Simulation summary

At the HSE06 hybrid DFT level, NaInNbP$_{3}$O$_{12}$ (R$\bar{3}$) (temperature: 300) shows a lattice thermal conductivity (LTC) along the highest-LTC direction, HSE06-BTE, 300 K of 1.27 W/m-K, an orientation-averaged phonon thermal conductivity at 300 K excluding phonon-isotope scattering (BTE with the HSE06 hybrid functional) of 1.17 W/m-K, a HSE06-BTE ratio of four-phonon to total scattering for heat-conducting modes at T = 300 K of 28.5 %, a HSE06 BTE mean free path Λ$_{50}$ at 50% thermal conductivity accumulation at 300 K of 1.7 nm, a HSE06 lattice thermal conductivity in the a direction at 300 K from the phonon BTE of 1.27 W/m-K and a lattice contribution to the thermal conductivity along b at 300 K (Boltzmann transport, HSE06 hybrid functional) of 1.27 W/m-K.
According to r2SCAN meta-GGA, HfSi$_{2}$O$_{6}$ (C2/c) has a static dielectric constant ε$_{0}$ of 8.4.
According to r2SCAN+U, Fe3CrV4O16 (P2/m) (remark: without LO-TO splitting) has a top zone-centre optical mode of 995 cm-1.
According to r2SCAN meta-GGA, the gadolinium mercury oxide Gd$_{2}$HgO$_{4}$ (C2/m) has a bulk elastic modulus of 116 GPa.
According to r2SCAN+rVV10, the lithium cadmium iodide Li$_{2}$CdI$_{4}$ (Pnma) has a magnetization M of 0.00 Bohr magnetons per atom.
According to Boltzmann equation in r2SCAN, the magnesium zinc oxide Mg$_{4}$ZnO$_{5}$ (C2/m) has a proportion of κ$_{L}$ due to wave-like phonon tunnelling at 300 K (Boltzmann equation, r2SCAN) of 4.68 %, a ratio of largest to smallest principal lattice thermal conductivity at 300 K from the phonon Boltzmann equation at the r²SCAN level of 1.80, a r2SCAN BTE phonon thermal conductivity κ$_{ph}$ in the direction of poorest heat conduction at 300 K of 11.35 W/m-K, a mean ratio of phonon line width to phonon frequency at 300 K (DFT-BTE, r2SCAN) of 1.41 % and a r²SCAN-calculated mean κ$_{ph}$ at 300 K of 15.92 W/m-K.
According to r2SCAN meta-GGA, MgCu$_{2}$GeTe$_{4}$ (I$\bar{4}$) has a computed band gap E$_{g}$ of 0.15 eV.
According to HSE06 hybrid DFT, TmMoO4 (C2/c) has an absolute ratio of negative- to positive-Grüneisen mode contributions to thermal expansion at 300 K (HSE06) of 0.00 %, a full-QHA orientation-averaged linear expansion coefficient α$_{L}$ at 300 K with the HSE06 hybrid functional of 8.4 10⁻⁶/K and a thermoelastic relaxation strength at 300 K (HSE06) of 10.61 parts per thousand.
At the r2SCAN+U level, Fe$_{5}$SiO$_{8}$ (R3m) shows a bulk elastic modulus of 184 GPa.
According to Meep, on r2SCAN with the gap of HSE06, Li4TeO5 (P-1) has a metalens zone efficiency at 532 nm of 16.7 %.
At the a photodiode's simulation (drift-diffusion, with HSE06's gap and AMSET on r2SCAN's bands) level, the barium silver tin sulfide BaAg$_{2}$SnS$_{4}$ (I222) shows a photodiode cut-off frequency of 1.95 GHz, a bandwidth-efficiency product (BEP) of 1.95 GHz, a photodiode saturation current density of 93.2 A/cm² and a QE at 193 nm of 100 %.
According to r2SCAN meta-GGA, the hafnium zinc nitride Hf$_{4}$ZnN$_{2}$ (P6$_{3}$/mmc) has a magnetization M of 0.00 Bohr magnetons per atom.
At the AMSET without the carriers' screening of phonons (r2SCAN's bands fitted to HSE06's, with spin-orbit coupling) level, thorium oxytelluride (ThOTe) (P4/nmm) shows a relative contribution of polar optical phonons to hole scattering in the pure crystal at 600 K of 99 %, an AMSET p-type PF_best/PF_worst at 600 K and the optimal doping for the best axis of 4.0, an AMSET best-axis power factor S²σ at optimal hole doping at 600 K of 6.9 μW/(cm K²), a hole conductivity σ$_{p}$ from AMSET (10¹⁹ holes/cm³, 600 K) of 89 S/cm and a μ$_{h}$ (p = 10¹⁹ cm⁻³, 600 K, AMSET) of 48 cm²/Vs.
According to r2SCAN meta-GGA, Gd$_{4}$SiS$_{3}$ (R$\bar{3}$m) has a magnetization M of 0.00 Bohr magnetons per atom.
According to G0W0 from r2SCAN, the lutetium beryllium germanide LuBeGe (P$\bar{6}$m2) has a G0W0 electron lifetime at 2 eV of 8.4 fs, a hot-electron inelastic mean free path at 2 eV calculated with G0W0 of 6.0 nm, a hot-electron inelastic mean free path at 5 eV calculated with G0W0 of 1.5 nm, a hot-hole lifetime at 2 eV (G0W0) of 7.2 fs and a G0W0 hole inelastic mean free path at 2 eV of 4.4 nm.
At the HSEsol level, Mg4ZnSe5 (R3m) shows an atomic volume of 25.1 A^3/atom.
At the r2SCAN+rVV10 level, Sc4Co7Ge6 (Im-3m) shows a heat of formation of -0.56 eV per atom.
At the r2SCAN meta-GGA level, CaZnSiO4·H2O (Cc) shows a density of 3.35 g cm⁻³, an energy above the convex hull of competing phases of -11 meV/atom and a cohesive energy of 5.00 eV per atom. In the lab, CaZnSiO4·H2O (Cc) shows a density of 3.33 g/cm³ (clinohedrite, specific gravity of mineral).
According to r2SCAN meta-GGA, GeSi$_{7}$ (R$\bar{3}$m) has a static dielectric constant ε$_{0}$ of 12.0.
At the r2SCAN+DMFT at 600 K with J = 1 eV and a fixed double counting level, Nb$_{2}$Mn$_{3}$Ir intermetallic (P6$_{3}$/mmc) (j: 1.0, double counting: fixed, bands: r2scan, kelvin: 600) shows a resistivity change with the assumed scattering rate scaled by 0.1 of 3 %, a thermoelectric power factor S²σ of the paramagnetic phase at 600 K from DMFT of 0.2 μW/(cm K²) and a κ$_{e}$(600 K) from paramagnetic DMFT of 12.7 W/m-K.
According to r2SCAN meta-GGA, GaRuO4 (P21/c) has a heat of formation of -1.46 eV per atom.
According to r2SCAN+rVV10, Hf$_{2}$NbIn intermetallic (P4/mmm) has a shear modulus μ of 51 GPa and a Young's modulus (Y) of 133 GPa.
According to G0W0 from r2SCAN, the silver antimonide Ag$_{3}$Sb (Pmmn) has a G0W0 electron lifetime at 2 eV of 14.0 fs, a hot-electron inelastic mean free path at 2 eV calculated with G0W0 of 11.7 nm, a hot-electron inelastic mean free path at 5 eV calculated with G0W0 of 2.8 nm, a hot-hole lifetime at 2 eV (G0W0) of 11.0 fs and a G0W0 hole inelastic mean free path at 2 eV of 8.3 nm.
According to Boltzmann equation in the hybrid HSE06, Sc$_{2}$SiS (Cmcm) (remark: without scattering by electrons; metallic, and in good metals electrons carry most of the heat; the lattice part leaves out scattering by electrons, so may be too high) has an electronic thermal conductivity at 300 K from the Wiedemann–Franz law (r2SCAN) of 19.00 W/m-K, a HSE06 anisotropy ratio (max/min) of the lattice thermal conductivity at 300 K of 2.39, a smallest principal value of the lattice thermal conductivity tensor at 300 K (HSE06) of 8.94 W/m-K and an average lattice thermal conductivity at 300 K from the Boltzmann transport equation (HSE06) of 16.61 W/m-K.
At the DFT (PBEsol) level, the uranium platinum carbide U$_{2}$PtC$_{2}$ (I4/mmm) shows a mean spin polarisation of the phonon-limited current of -70 %, a maximum current spin polarization in any direction (electron–phonon scattering only) of 75 %, a magnitude of the mean phonon-limited current spin polarization of 70 % and a phonon-limited resistivity along the most conductive direction at 300 K of 29.21 micro-ohm cm.
At the r2SCAN meta-GGA level, stannite CdCu$_{2}$SiTe$_{4}$ (I$\bar{4}$2m) shows a lattice thermal conductivity along the a axis at 300 K from the Boltzmann transport equation with r2SCAN of 5.29 W/m-K, a component of the lattice thermal conductivity tensor along b at 300 K (DFT-r2SCAN, BTE) of 5.29 W/m-K, a lattice thermal conductivity κ$_{L}$ in the c direction at 300 K from the phonon BTE with the r2SCAN functional of 4.12 W/m-K, a phonon MFP at 50% of cumulative κ$_{L}$ at 300 K from the Boltzmann transport equation with r2SCAN of 117.3 nm, an isotopically pure average lattice thermal conductivity at 300 K (r2SCAN, BTE) of 4.98 W/m-K and a Γ$_{4ph}$/Γ$_{total}$ of heat-carrying phonons (r2SCAN, 300 K) of 16.9 %.
At the r2SCAN+rVV10 level, the cesium lanthanum telluride CsLa$_{3}$Te$_{4}$ (P6$_{3}$/mmc) shows a heat of formation of -1.79 eV per atom.
At the r2SCAN, from the Fermi surface level, the cobalt germanide Co$_{2}$Ge$_{3}$ (C2/c) shows an average plasma frequency ω$_{p}$ of 1.66 eV.
At the r2SCAN meta-GGA level, CaPt2Zn4 (P42/mnm) shows a degree of current spin polarization (negative when minority-spin dominated) of 0.00 %, a min. plasma freq. over all directions of 5.30 eV, a largest principal value of the plasma frequency tensor of 6.90 eV, a resistivity–mean free path product of 13.4 10⁻¹⁶ Ω m², a (ρλ)_min (best transport axis) of 9.7 10⁻¹⁶ Ω m² and a ρλ along the worst axis of 16.4 10⁻¹⁶ Ω m².
At the r2SCAN+rVV10 level, AlAgP$_{2}$Se$_{6}$ (C2) shows a lattice thermal conductivity along the a axis at 300 K from the Boltzmann transport equation with r2SCAN of 1.06 W/m-K, a component of the lattice thermal conductivity tensor along b at 300 K (DFT-r2SCAN, BTE) of 1.00 W/m-K, a lattice thermal conductivity κ$_{L}$ in the c direction at 300 K from the phonon BTE with the r2SCAN functional of 0.46 W/m-K, a phonon MFP at 50% of cumulative κ$_{L}$ at 300 K from the Boltzmann transport equation with r2SCAN of 27.8 nm, an isotopically pure average lattice thermal conductivity at 300 K (r2SCAN, BTE) of 0.83 W/m-K and a r2SCAN BTE 4ph share of heat-carrying phonon scattering at T = 300 K of 19.6 %.
According to HSE06 hybrid DFT, AgPtO2 (P2/m) has a computed band gap E$_{g}$ of 1.86 eV.
According to HSEsol, Cu2BeSiTe4 (I-42m) (remark: without LO-TO splitting) has a top zone-centre optical mode of 483 cm-1.